Q: What does r²SCAN give for a (110)-oriented surface of tetragonal Mg₂GeS₄ (I4̄, tetragonal) (remark: may be polar)?
A: The γ_surf is 0.94 J/m^2.

Task: estimate the r2SCAN+rVV10 result for a (021)-oriented surface of orthorhombic Zr₂CuSi₄ (Cmcm, orthorhombic).
Answer: γ_surf 2.05 J/m^2